DFT results

Ba8Si3GeO16 (Pm) was studied in DFT (PBEsol), where its volume equals 15.9 Å3/atom.